Calculated properties

PtTe (space group R-3m), strained +1.5% in shear between [11-20] and [1-100] / r²SCAN+D3(BJ) / mean NN distance 2.595 Å / smallest first-neighbour distance of tellurium 2.595 Å / distance from tellurium to the furthest atom in its first coordination sphere 2.598 Å
CuAgBiO3 (space group Pc) / DFT (r2SCAN) / bulk modulus 81 GPa
C7H8O2Se (space group P-1) / HSE06+D3 / calculated band gap 3.45 eV
CaLa2Zn6 (space group P6/mmm) / PET-OMat-S (machine-learned potential) / formation energy per atom -0.34 eV atom⁻¹
Rb2LiRhF6 (space group Fm-3m) / M08-SO / calculated band gap 8.63 eV
Ir2Pd2CoNi3Si4 (space group Amm2) / DFT (PBEsol) / average DOS within approximately ±0.4 eV of the Fermi level 0.554 states/eV per atom / energy relative to the Fmm2 ordering 4.136 meV atom⁻¹
Cs3AgGe4 (space group Pmmn) / DFT-LDA (remark: doubtful: it includes the strain energy of another functional's geometry) / formation energy per atom -0.23 eV atom⁻¹
NiO (space group R-3m), -0.75% uniaxial strain along [1-100] / DFT (PBEsol) / largest atomic spin magnetic moment 1.287 Bohr magnetons / energy difference ΔE with respect to the unstrained lattice 0.254 meV atom⁻¹ / longitudinal stress in uniaxial tension (+) or compression (−) -1.309 GPa [observed: unstrained NiO (rhombohedral, R-3m): ordered moment = 2 μB (for Ni, neutron diffraction)]
MgCd3ZnS3Se2 (space group P1), P1 atomic arrangement with 47% mixed pairs / HISS / calculated band gap 2.59 eV
Cs2AuRhCl6 (space group Fm-3m) / PBEsol+DMFT / largest persistent d-electron local moment in the paramagnet 0.000 Bohr magnetons / largest instantaneous d-shell moment m_inst 1.121 Bohr magnetons
HfZr2Ni4Ge2Si2 (space group Immm) / DFT (PBEsol) / volume 14.2 Å³ per atom
C8H12O4 (space group P-1) / vdW-DF-cx / calculated minimum direct band gap 3.114 eV
MoCu5 (space group P-62m), cell parameters taken from MoNi5 / optB88-vdW / average DOS within approximately ±0.2 eV of the Fermi level 0.432 states/eV per atom
Cs2Rh2NiS4 (space group Cmme) / DFT (PBEsol) / energy relative to the Fmmm ordering -14.94 meV atom⁻¹
Cu6Se (space group R-3m), on the lattice of Pd6Se / DFT-LDA / average DOS within approximately ±0.2 eV of the Fermi level 0.242 states/eV per atom
rutile-type palladium difluoride (space group P4_2/mnm) / DFT (r2SCAN) (remark: doubtful: a missing or small moment may come from starting with too little spin, or none) / ρ_calc 5.932 g/cc / mean NN distance 2.035 Å / lattice constant a 4.759 Å / unit cell dimension c 3.570 Å / mean bond length between the Pd site and its 6 nearest neighbours 2.162 Å [observed: density = 5.76 g/cm³ (tetragonal, 298 K), a = 4.93, c = 3.37 Å (rutile)]